Task: estimate the DFT-r2SCAN result for Sn3Sr5 in #140.
Answer: average energy of a set of vacancies 1.36 eV

Task: estimate the DFT-HSE06 result for Nd3SbO7 in #63 (remark: 4f levels left out).
Answer: calculated bandgap 4.60 eV

Task: estimate the the study of doping limits (r2SCAN, against HSE06's band edges) result for BeB2C2 in #59.
Answer: n-type Fermi-level pinning position below the conduction band edge -1.485 eV and p-type doping limit above the VBM 0.43 eV

Task: estimate the DFT-PBEsol result for BeCoNb in #74.
Answer: average energy of a set of vacancies 2.06 eV

Q: What does DFT-r2SCAN give for the (001) surface of Zr2S3 in #12?
A: The surface formation energy is 0.64 J/m2.

Task: estimate the r2SCAN+rVV10 result for ilmenite-type ZnSnO3 in R-3.
Answer: incompressibility 176 GPa

Q: What does r2SCAN+rVV10 give for SrGa2Te4 in Cccm?
A: The mass density is 5.33 g/cc, the energy above the lowest-energy combination of other phases is -20 meV/atom and the cohesion energy is 3.45 eV atom⁻¹.

Task: estimate the DFT-r2SCAN result for SnGe2O6 in P42/mnm.
Answer: shear modulus 126 GPa and modulus of elasticity in tension 320 GPa

Task: estimate the DD-r2SCANH with spin-orbit coupling result for ordered Mg0.5Hg0.5Se in #31.
Answer: offset of the lowest direct gap above the band gap computed with DD-r²SCANH 0.00 eV

Q: What does r2SCAN+rVV10 give for SnAg2TeS2 in #44?
A: The mass density is 5.44 g/cc, the energy above the lowest-energy combination of other phases is 67 meV/atom and the cohesion energy is 3.31 eV atom⁻¹.

Task: estimate the DFT-HSE06 result for Lu2CaO4 in #62.
Answer: calculated bandgap 5.32 eV

Q: What does DFT-r2SCAN give for Zr4PtAl in I422?
A: The net magnetization is 0.00 Bohr magnetons per atom.

Q: What does DFT-r2SCAN give for MoAs4 in C2/c?
A: The net magnetization is 0.00 Bohr magnetons per atom.

Task: estimate the HSE06+D3 result for magnesium thioaluminate in #166.
Answer: net magnetization 0.00 Bohr magnetons per atom

Q: What does DD-r2SCANH with spin-orbit coupling give for ordered BeSe0.5S0.5 in #115?
A: The calculated bandgap is 3.91 eV.

Q: What does DFT-r2SCAN give for LaCo2B2 in I4/mmm?
A: The incompressibility is 144 GPa.